Cr3RhN (space group Pm-3m) by r²SCAN -> G-modulus 100 GPa, E-modulus 249 GPa, Poisson coefficient 0.24, mass density 7.48 g cm⁻³, bulk modulus B 161 GPa, Ranganathan–Ostoja-Starzewski anisotropy index 0.12
Ag$_{2}$Al$_{2}$Te$_{3}$S (space group C2, no. 5) by r2SCAN+rVV10 -> G-modulus 17.1 GPa, E-modulus 46.3 GPa, Poisson coefficient 0.35, mass density 5.14 g cm⁻³, bulk modulus B 51.4 GPa, Ranganathan–Ostoja-Starzewski anisotropy index 0.96
HfNbMoAl (space group F-43m, no. 216) by r²SCAN -> G-modulus 52.2 GPa, E-modulus 142 GPa, Poisson coefficient 0.36, mass density 9.30 g cm⁻³, bulk modulus B 168 GPa, Ranganathan–Ostoja-Starzewski anisotropy index 0.58
ScAu$_{6}$In (space group C2/m, no. 12) by r²SCAN -> G-modulus 27.1 GPa, E-modulus 76.1 GPa, Poisson coefficient 0.40, mass density 15.3 g cm⁻³, bulk modulus B 128 GPa, Ranganathan–Ostoja-Starzewski anisotropy index 0.89
Cs$_{2}$GeP$_{4}$O$_{13}$ (space group P-1, no. 2) by r²SCAN -> G-modulus 20.6 GPa, E-modulus 51.1 GPa, Poisson coefficient 0.24, mass density 3.61 g cm⁻³, bulk modulus B 29.2 GPa, Ranganathan–Ostoja-Starzewski anisotropy index 2.4; vs experiment: density = 3.66 g/cm³ (triclinic, single crystal, 298 K, calculated from X-ray cell, single-crystal X-ray diffraction)
WCr5 (space group Cmmm) by r²SCAN -> G-modulus 125 GPa, E-modulus 290 GPa, Poisson coefficient 0.16, mass density 9.27 g cm⁻³, bulk modulus B 142 GPa, Ranganathan–Ostoja-Starzewski anisotropy index 0.18
Ba$_{3}$Au$_{4}$In$_{7}$ (space group C2/m, no. 12) by r²SCAN -> G-modulus 16.0 GPa, E-modulus 43.5 GPa, Poisson coefficient 0.36, mass density 8.89 g cm⁻³, bulk modulus B 51.2 GPa, Ranganathan–Ostoja-Starzewski anisotropy index 1.5
LaMn3Cr4O12 (space group Im-3) by r2SCAN+U -> G-modulus 114 GPa, E-modulus 290 GPa, Poisson coefficient 0.28, mass density 5.75 g cm⁻³, bulk modulus B 218 GPa, Ranganathan–Ostoja-Starzewski anisotropy index 0.09